Calculated properties

Compound; Symmetry; System; Theory; Result
Bi3SnTa3WO16; P-1; (100) surface, slab: large; the study of adsorption in HSE06+D4 (starting from r2SCAN's structures); OH adsorption energy (HSE06+D4) 1.43 eV
Ba2BiVO6 (barium bismuth vanadium oxide); Cmc21; element: O, temperature: 1200, vacancies: 2; PET-MAD corrected by r2SCAN, by classical dynamics; "logarithm of the oxygen ion conductivity (or its upper limit) at 1200 K with 2% vacancies on the oxygen sublattice -0.81 log₁₀ of S/cm; activation energy for O diffusion with 2% O vacancies from MD with a DFT-corrected potential 0.47 eV"